Simulation summary

| compound | symmetry | system | theory | remark | result |
|---|---|---|---|---|---|
| CrAu5 | Cmmm | -3.6% uniaxial strain along [010], other dimensions held | TM | - | DOS near EF (about ±0.2 eV) 0.410 states/eV per atom; degree of spin polarisation around EF 1.01 %; max. atomic spin moment ms 3.650 μ_B |
| orthorhombic TiZr₃Co₄ | Pmmm | - | PBEsol | - | DOS near EF (about ±0.2 eV) 1.145 states/eV per atom |
| tetragonal CdSnO₂ | I4̄2d | - | WC | - | DOS near EF (about ±0.2 eV) 0.163 states/eV per atom |
| triclinic Gd₂Co₂B₃C | P1 | under an applied pressure of 1.5 GPa | HSE06 | - | DOS near EF (about ±0.2 eV) 0.217 states/eV per atom; degree of spin polarisation around EF 3.10 %; max. atomic spin moment ms 7.029 μ_B |
| Ir3Te4 | R-3m | -1.6% biaxial strain in the (11-20) plane | PBEsol | - | DOS near EF (about ±0.2 eV) 0.793 states/eV per atom; energy difference ΔE with respect to the unstrained lattice 4.324 meV per atom; mean in-plane normal stress in the tension-positive convention -2.038 GPa |
| monoclinic TaSn₂S₃Te₂Se | Cm | - | rev-vdW-DF2 | doubtful | DOS near EF (about ±0.2 eV) 0.359 states/eV per atom |
| rhombohedral Ti₅N₄ | R3̄m | - | PBEsol | - | DOS near EF (about ±0.2 eV) 0.624 states/eV per atom |
| tetragonal ZrTiSn₂Se₂ | P4mm | under an applied pressure of 2 GPa | PBEsol | - | DOS near EF (about ±0.2 eV) 0.399 states/eV per atom |